Computed values

With r²SCAN, we obtain for Ba$_3$Pd$_2$Al$_9$ (Immm) a principal EFG component V$_{zz}$ at the Pd site of 3.92 ×10²¹ V/m², an asymmetry parameter η of the Pd EFG tensor of 0.10, a Pd NQCC (absolute value) of 62.6 MHz and a highest-frequency Pd NQR line of 18.7 MHz.

With r2SCAN+rVV10, we obtain for C$_7$H$_{10}$ClN$_3$O$_3$S (P-1) a principal EFG component V$_{zz}$ at the S site of -0.63 ×10²¹ V/m², an asymmetry parameter η of the S EFG tensor of 0.73, a S NQCC (absolute value) of 1.06 MHz, a highest-frequency S NQR line of 0.575 MHz, a principal EFG component V$_{zz}$ at the Cl site of 35.8 ×10²¹ V/m² and an asymmetry parameter η of the Cl EFG tensor of 0.17.

With r2SCAN+U+rVV10, we obtain for FeGa$_2$Cl$_6$ (C2/c) a principal EFG component V$_{zz}$ at the Fe site of 13.4 ×10²¹ V/m², an asymmetry parameter η of the Fe EFG tensor of 0.27, a principal EFG component V$_{zz}$ at the Ga site of -11.2 ×10²¹ V/m², an asymmetry parameter η of the Ga EFG tensor of 0.62, a Ga NQCC (absolute value) of 46.4 MHz and a highest-frequency Ga NQR line of 24.7 MHz.

With r²SCAN, we obtain for AgRhTeO₆ (P-31c, No. 163) a principal EFG component V$_{zz}$ at the O site of -11.4 ×10²¹ V/m², an asymmetry parameter η of the O EFG tensor of 0.33, an O NQCC (absolute value) of 7.07 MHz and a highest-frequency O NQR line of 2.08 MHz.

Calculations on Rb$_3$Ac$_2$PuTe$_6$ (C2/m) with r2SCAN+rVV10 yield a principal EFG component V$_{zz}$ at the Ac site of 6.29 ×10²¹ V/m² and an asymmetry parameter η of the Ac EFG tensor of 0.02.

Calculations on CaIrGaSn (Amm2) with r²SCAN yield a principal EFG component V$_{zz}$ at the Ga site of 9.72 ×10²¹ V/m², an asymmetry parameter η of the Ga EFG tensor of 0.01, a Ga NQCC (absolute value) of 40.2 MHz, a highest-frequency Ga NQR line of 20.1 MHz, a principal EFG component V$_{zz}$ at the Sn site of 11.9 ×10²¹ V/m² and an asymmetry parameter η of the Sn EFG tensor of 0.30.

With r²SCAN, we obtain for Ta3GaSi (Cmmm) a principal EFG component V$_{zz}$ at the Ga site of -3.29 ×10²¹ V/m², an asymmetry parameter η of the Ga EFG tensor of 0.21, a Ga NQCC (absolute value) of 13.6 MHz, a highest-frequency Ga NQR line of 6.85 MHz, a principal EFG component V$_{zz}$ at the Si site of 1.16 ×10²¹ V/m² and an asymmetry parameter η of the Si EFG tensor of 0.50.

Calculations on Na$_2$CuHgF$_6$ (P2$_1$/c) with r2SCAN+U yield a principal EFG component V$_{zz}$ at the Na site of -0.88 ×10²¹ V/m², an asymmetry parameter η of the Na EFG tensor of 0.66, a Na NQCC (absolute value) of 2.21 MHz, a highest-frequency Na NQR line of 1.19 MHz, a principal EFG component V$_{zz}$ at the Cu site of -20.1 ×10²¹ V/m² and an asymmetry parameter η of the Cu EFG tensor of 0.02.

Calculations on Ca3AgAl3Sn2 (P-62m) with r²SCAN yield a principal EFG component V$_{zz}$ at the Al site of -1.08 ×10²¹ V/m², an asymmetry parameter η of the Al EFG tensor of 0.01, an Al NQCC (absolute value) of 3.82 MHz, a highest-frequency Al NQR line of 1.15 MHz, a principal EFG component V$_{zz}$ at the Sn site of -21.4 ×10²¹ V/m² and an asymmetry parameter η of the Sn EFG tensor of 0.00.

Calculations on TlSr3RhO6 (R-3c) with r²SCAN yield a principal EFG component V$_{zz}$ at the Tl site of -19.4 ×10²¹ V/m², an asymmetry parameter η of the Tl EFG tensor of 0.00, a principal EFG component V$_{zz}$ at the Sr site of 4.00 ×10²¹ V/m², an asymmetry parameter η of the Sr EFG tensor of 0.67, a Sr NQCC (absolute value) of 29.5 MHz and a highest-frequency Sr NQR line of 4.73 MHz.

Calculations on Ba3CdU2S9 (P-3m1) with r2SCAN+rVV10 yield a principal EFG component V$_{zz}$ at the Cd site of -0.22 ×10²¹ V/m² and an asymmetry parameter η of the Cd EFG tensor of 0.00.

Calculations on BaIn$_4$ (P-1) with r²SCAN yield a principal EFG component V$_{zz}$ at the Ba site of 1.88 ×10²¹ V/m², an asymmetry parameter η of the Ba EFG tensor of 0.27, a Ba NQCC (absolute value) of 10.7 MHz and a highest-frequency Ba NQR line of 5.44 MHz.

With r2SCAN+rVV10, we obtain for Rb$_3$LaPu$_2$S$_6$ (C2/m) a principal EFG component V$_{zz}$ at the La site of 7.49 ×10²¹ V/m², an asymmetry parameter η of the La EFG tensor of 0.00, a La NQCC (absolute value) of 37.3 MHz and a highest-frequency La NQR line of 8.00 MHz.

Calculations on K$_2$NaAcBr$_6$ (P2$_1$/c) with r2SCAN+rVV10 yield a principal EFG component V$_{zz}$ at the K site of -0.91 ×10²¹ V/m², an asymmetry parameter η of the K EFG tensor of 0.70, a K NQCC (absolute value) of 1.32 MHz, a highest-frequency K NQR line of 0.712 MHz, a principal EFG component V$_{zz}$ at the Na site of 0.151 ×10²¹ V/m² and an asymmetry parameter η of the Na EFG tensor of 0.55.

Calculations on CdSnGeBr$_6$ (P-31c) with r2SCAN+rVV10 yield a principal EFG component V$_{zz}$ at the Cd site of -0.071 ×10²¹ V/m², an asymmetry parameter η of the Cd EFG tensor of 0.00, a principal EFG component V$_{zz}$ at the Sn site of 0.38 ×10²¹ V/m², an asymmetry parameter η of the Sn EFG tensor of 0.00, a principal EFG component V$_{zz}$ at the Ge site of 0.59 ×10²¹ V/m² and an asymmetry parameter η of the Ge EFG tensor of 0.00.

Calculations on Pd$_5$P (C2/m) with r²SCAN yield a principal EFG component V$_{zz}$ at the P site of -1.78 ×10²¹ V/m² and an asymmetry parameter η of the P EFG tensor of 0.60.

With r²SCAN, we obtain for RhPt$_2$Cu (P4/mmm) a principal EFG component V$_{zz}$ at the Rh site of 0.86 ×10²¹ V/m², an asymmetry parameter η of the Rh EFG tensor of 0.00, a principal EFG component V$_{zz}$ at the Cu site of 0.33 ×10²¹ V/m², an asymmetry parameter η of the Cu EFG tensor of 0.00, a Cu NQCC (absolute value) of 1.78 MHz and a highest-frequency Cu NQR line of 0.889 MHz.

Calculations on CrPaSb$_2$O$_8$ (Cmmm) with r2SCAN+U yield a principal EFG component V$_{zz}$ at the Cr site of -0.61 ×10²¹ V/m², an asymmetry parameter η of the Cr EFG tensor of 0.17, a Cr NQCC (absolute value) of 2.20 MHz, a highest-frequency Cr NQR line of 1.10 MHz, a principal EFG component V$_{zz}$ at the Sb site of -4.87 ×10²¹ V/m² and an asymmetry parameter η of the Sb EFG tensor of 0.77.

With r²SCAN, we obtain for La$_2$MnPd$_3$As$_4$ (P-4m2) a principal EFG component V$_{zz}$ at the La site of -0.70 ×10²¹ V/m², an asymmetry parameter η of the La EFG tensor of 0.91, a La NQCC (absolute value) of 3.50 MHz, a highest-frequency La NQR line of 0.683 MHz, a principal EFG component V$_{zz}$ at the Mn site of 0.30 ×10²¹ V/m² and an asymmetry parameter η of the Mn EFG tensor of 0.00.

With r2SCAN+rVV10, we obtain for RbIO2Cl2 (Cmcm) a principal EFG component V$_{zz}$ at the O site of 15.7 ×10²¹ V/m², an asymmetry parameter η of the O EFG tensor of 0.09, an O NQCC (absolute value) of 9.75 MHz and a highest-frequency O NQR line of 2.92 MHz.

Calculations on In2WO6 (P42/mnm) with r²SCAN yield a principal EFG component V$_{zz}$ at the In site of 4.00 ×10²¹ V/m², an asymmetry parameter η of the In EFG tensor of 0.72, an In NQCC (absolute value) of 74.7 MHz, a highest-frequency In NQR line of 11.9 MHz, a principal EFG component V$_{zz}$ at the W site of 11.1 ×10²¹ V/m² and an asymmetry parameter η of the W EFG tensor of 0.37.

With r²SCAN, we obtain for TiMn$_3$Pt$_{12}$ (P4/mmm) a principal EFG component V$_{zz}$ at the Ti site of -0.40 ×10²¹ V/m², an asymmetry parameter η of the Ti EFG tensor of 0.00, a Ti NQCC (absolute value) of 2.42 MHz and a highest-frequency Ti NQR line of 0.518 MHz.

With r²SCAN, we obtain for Y3CuGeS7 (P63) a principal EFG component V$_{zz}$ at the Ge site of -1.87 ×10²¹ V/m², an asymmetry parameter η of the Ge EFG tensor of 0.00, a Ge NQCC (absolute value) of 8.87 MHz and a highest-frequency Ge NQR line of 1.48 MHz.

Calculations on stannite Cu$_2$CdSnTe$_4$ with r2SCAN+rVV10 yield a principal EFG component V$_{zz}$ at the Cu site of -0.43 ×10²¹ V/m², an asymmetry parameter η of the Cu EFG tensor of 0.00, a Cu NQCC (absolute value) of 2.30 MHz, a highest-frequency Cu NQR line of 1.15 MHz, a principal EFG component V$_{zz}$ at the Cd site of -0.72 ×10²¹ V/m² and an asymmetry parameter η of the Cd EFG tensor of 0.00.